Computed values

crystal; space group; functional; result
GdNi4As2; P42/mnm; r2SCAN; "density 9.17 g/cm³; energy above competing phases 11 meV/atom; cohesive energy 4.68 eV/atom; states at Fermi level 0.73 per eV per atom"
cubic GeCF8; #216; r2SCAN+D4; "density 2.52 g/cm³; energy above competing phases 23 meV/atom"